Simulation summary

Compound  Space group  Functional  States at the Fermi level per eV per atom of its element (Sr 4d)  States at the Fermi level per eV per atom of its element (Sb 5s)  States at the Fermi level per eV per atom of its element (Sb 5p)  States at the Fermi level per eV per atom of its element (P 3p)
Sr8SbP4  C2/m  r²SCAN+rVV10  0.091  0.006  0.093  0.041